{"formula": "Ge3Pb5", "sg": "Fmm2", "xc": "OFR2", "remark": "doubtful: it includes the strain energy of another functional's geometry", "formation energy [eV per atom]": 0.2}
{"formula": "ZrV3Mo2N6", "sg": "P3m1", "xc": "DFT (PBEsol)", "formation energy [eV per atom]": -1.0}
{"formula": "S₄Se₄Sn₃Ta", "sg": "Pm", "case": "two-dimensional crystal, number of layers: 1", "xc": "DFT-LDA", "remark": "doubtful: it includes the strain energy of another functional's geometry", "formation energy [eV per atom]": -0.5}
{"formula": "Zr2ZnSi", "sg": "Amm2", "xc": "hybrid DFT (HSE06)", "remark": "doubtful: it includes the strain energy of another functional's geometry", "formation energy [eV per atom]": -0.7}
{"formula": "Se₈TaZr₃", "sg": "R-3m", "case": "two-dimensional crystal, number of layers: 1", "xc": "PET-OMAD-S (machine-learned potential)", "remark": "doubtful: it includes the strain energy of another functional's geometry", "formation energy [eV per atom]": -1.2}
{"formula": "BrCl₂Pt", "sg": "C2/c", "xc": "PET-OMat-S+D3(BJ) (machine-learned potential)", "formation energy [eV per atom]": -0.6}
{"formula": "Co₄HfZn₄Zr₃", "sg": "Cm", "xc": "DFT (r2SCAN)", "formation energy [eV per atom]": -0.3}
{"formula": "YSeF (yttrium selenide fluoride)", "sg": "P4/nmm", "xc": "hybrid DFT (HSE06)", "formation energy [eV per atom]": -3.1}
{"formula": "Ba₂FeO₆Sr", "sg": "I4/m", "xc": "DFT (PBEsol)", "formation energy [eV per atom]": -2.2}
{"formula": "BeCu2Br4", "sg": "I-42m", "xc": "PET-MAD-S 1.6 (machine-learned potential)", "formation energy [eV per atom]": -0.8}
{"formula": "Ru₄W", "sg": "I4/m", "xc": "PET-OMat-S (machine-learned potential)", "formation energy [eV per atom]": 0.1}
{"formula": "GaGeTe₃", "sg": "P-31m", "xc": "SCAN+rVV10", "formation energy [eV per atom]": -0.1}
{"formula": "FePt4Pd4", "sg": "I4/mmm", "xc": "MACE-MPA-0 (machine-learned potential)", "formation energy [eV per atom]": -0.1}
{"formula": "Ca3La4", "sg": "I4/mmm", "xc": "SOGGA", "remark": "doubtful: it includes the strain energy of another functional's geometry", "formation energy [eV per atom]": 0.1}
{"formula": "GaGeIr₂La", "sg": "P4/nmm", "xc": "rev-vdW-DF2", "remark": "doubtful: it includes the strain energy of another functional's geometry", "formation energy [eV per atom]": -0.7}
{"formula": "CrMn₃Te₈", "sg": "R-3m", "xc": "rVV10", "formation energy [eV per atom]": -0.2}
{"formula": "Pd₈Zn₃", "sg": "C2/m", "xc": "MS-B86bl", "remark": "doubtful: it includes the strain energy of another functional's geometry", "formation energy [eV per atom]": -0.3}
{"formula": "Ag₈Sc", "sg": "I4/mmm", "xc": "DFT (PBEsol)", "formation energy [eV per atom]": -0.1}
{"formula": "BaPb₄Se₅", "sg": "Immm", "xc": "PET-OMat-S (machine-learned potential)", "formation energy [eV per atom]": -0.9}
{"formula": "BCPd₆", "sg": "P312", "xc": "DFT-LDA", "remark": "doubtful: it includes the strain energy of another functional's geometry", "formation energy [eV per atom]": 0.0}
{"formula": "AlAsIn₃P₂Sb", "sg": "Cm", "xc": "DFT (r2SCAN)", "formation energy [eV per atom]": -0.4}
{"formula": "Cd₂OSe", "sg": "Cmc2₁", "xc": "MACE-MPA-0 (machine-learned potential)", "formation energy [eV per atom]": -0.8}
{"formula": "Ni₆Ta₂VZn₃", "sg": "Cmmm", "xc": "DFT (r2SCAN)", "formation energy [eV per atom]": -0.2}
{"formula": "BiScTe₃", "sg": "R3m", "case": "two-dimensional crystal, number of layers: 1", "xc": "rev-vdW-DF2", "formation energy [eV per atom]": -0.3}